Computed values

With GGA-PBEsol, we obtain for LaCdGa2Al4 [P4/mmm] a calculated density of 5.125 g/cm³, a mean nearest-neighbour (NN) spacing of 2.663 Å, a lattice parameter a of 4.540 Å, a unit-cell edge length c of 7.838 Å and a ⟨dNN⟩ (Cd site, 8-fold coordination) of 2.686 Å. Calculations on Ta2Zn [Fmmm] with r2SCAN meta-GGA yield a calculated density of 14.04 g/cm³, a mean nearest-neighbour (NN) spacing of 2.788 Å, a lattice parameter a of 3.564 Å, a cell parameter along the b axis of 4.316 Å and a ⟨dNN⟩ (Zn site, 12-fold coordination) of 2.876 Å. With GGA-PBEsol, we obtain for Mn2SnAl [P4/mmm] a calculated density of 7.391 g/cm³, a mean nearest-neighbour (NN) spacing of 2.637 Å, a lattice parameter a of 3.193 Å, a unit-cell edge length c of 5.632 Å and a ⟨dNN⟩ (Sn site, 14-fold coordination) of 2.864 Å. Calculations on Pt16BiP [C2/m] with GGA-PBEsol yield a calculated density of 19.88 g/cm³, a mean nearest-neighbour (NN) spacing of 2.611 Å, a lattice parameter a of 8.959 Å, a cell parameter along the b axis of 9.640 Å, a unit-cell edge length c of 6.994 Å and a cell angle beta (conventional cell) of 111.6 °. Calculations on PbZnS2 [P4/mmm] with r2SCAN meta-GGA yield a calculated density of 6.405 g/cm³, a mean nearest-neighbour (NN) spacing of 2.781 Å, a lattice parameter a of 3.962 Å, a unit-cell edge length c of 5.562 Å and a ⟨dNN⟩ (S site, 6-fold coordination) of 2.794 Å. With r2SCAN meta-GGA, we obtain for Nb6FeSb2 [P-62m] a calculated density of 8.710 g/cm³, a mean nearest-neighbour (NN) spacing of 2.689 Å, a lattice parameter a of 7.375 Å, a unit-cell edge length c of 3.468 Å and a ⟨dNN⟩ (Sb site, 9-fold coordination) of 2.861 Å. With r2SCAN meta-GGA, we obtain for Ni2CrTaO6 [R3] a calculated density of 7.259 g/cm³, a mean nearest-neighbour (NN) spacing of 1.962 Å, a lattice parameter a of 5.044 Å, a unit-cell edge length c of 13.90 Å and a ⟨dNN⟩ (Cr site, 6-fold coordination) of 1.996 Å. Calculations on LaLuSb2 [P4/mmm] with r2SCAN meta-GGA yield a calculated density of 7.250 g/cm³, a mean nearest-neighbour (NN) spacing of 3.168 Å, a lattice parameter a of 4.489 Å, a unit-cell edge length c of 6.336 Å and a ⟨dNN⟩ (Sb site, 6-fold coordination) of 3.172 Å. Calculations on HfZr4Ag [P4/mmm] with GGA-PBEsol yield a calculated density of 8.525 g/cm³, a mean nearest-neighbour (NN) spacing of 3.060 Å, a lattice parameter a of 3.137 Å, a unit-cell edge length c of 12.89 Å and a ⟨dNN⟩ (Ag site, 12-fold coordination) of 3.043 Å. With GGA-PBEsol, we obtain for UCr2 [Fd-3m] a calculated density of 13.24 g/cm³, a mean nearest-neighbour (NN) spacing of 2.618 Å, a lattice parameter a of 7.001 Å and a ⟨dNN⟩ (Cr site, 6-fold coordination) of 2.475 Å. Calculations on Zr4MoC4 [I4/m] with r2SCAN meta-GGA yield a calculated density of 6.845 g/cm³, a mean nearest-neighbour (NN) spacing of 2.200 Å, a lattice parameter a of 7.215 Å, a unit-cell edge length c of 4.743 Å and a ⟨dNN⟩ (Mo site, 4-fold coordination) of 2.198 Å. Calculations on RuCo3Ni [R3m] with GGA-PBEsol yield a calculated density of 10.04 g/cm³, a mean nearest-neighbour (NN) spacing of 2.458 Å, a lattice parameter a of 2.524 Å, a unit-cell edge length c of 30.26 Å and a ⟨dNN⟩ (Ni site, 12-fold coordination) of 2.521 Å.